DFT results

Compound; Method; Remark; First-neighbor distance to Mo at the foot of the step [angstrom]; Bader charge at the foot of the step [e]; Absolute value of the Hirshfeld magnetic moment at the step's foot [μ_B]
a single Au adatom at a close-packed step of Mo(110); r2SCAN+rVV10; the slab's magnetism may be an artefact; 2.66; -0.72; 0.00